BeMgSi<sub>2</sub>As<sub>4</sub> (I-4, no. 82) by derived from AMSET without the carriers' screening of phonons (r2SCAN's bands fitted to HSE06's, with spin-orbit coupling), and from the phonons' Boltzmann equation (r2SCAN) => dimensionless figure of merit at 900 K, optimized over hole concentration, with the phonon thermal conductivity scaled from 300 K 0.332
ordered In<sub>0.75</sub>Ga<sub>0.25</sub>N (Cm, no. 8) by derived from AMSET without the carriers' screening of phonons (r2SCAN's bands fitted to HSE06's, with spin-orbit coupling), and from the phonons' Boltzmann equation (r2SCAN) => dimensionless figure of merit at 900 K, optimized over hole concentration, with the phonon thermal conductivity scaled from 300 K 0.112
kesterite-type ZnAg<sub>2</sub>GeS<sub>4</sub> by derived from AMSET without the carriers' screening of phonons (r2SCAN's bands fitted to HSE06's, with spin-orbit coupling), and from the phonons' Boltzmann equation (r2SCAN) => dimensionless figure of merit at 900 K, optimized over hole concentration, with the phonon thermal conductivity scaled from 300 K 1.906
MgCd<sub>2</sub>Te<sub>3</sub> (magnesium cadmium telluride) (Cc, no. 9) by derived from AMSET without the carriers' screening of phonons (r2SCAN's bands fitted to HSE06's, with spin-orbit coupling), and from the phonons' Boltzmann equation (r2SCAN+rVV10) => dimensionless figure of merit at 900 K, optimized over hole concentration, with the phonon thermal conductivity scaled from 300 K 0.847
Zn3Al2Se6 (R3) by derived from AMSET without the carriers' screening of phonons (r2SCAN's bands fitted to HSE06's, with spin-orbit coupling), and from the phonons' Boltzmann equation (r2SCAN) => dimensionless figure of merit at 900 K, optimized over hole concentration, with the phonon thermal conductivity scaled from 300 K 0.238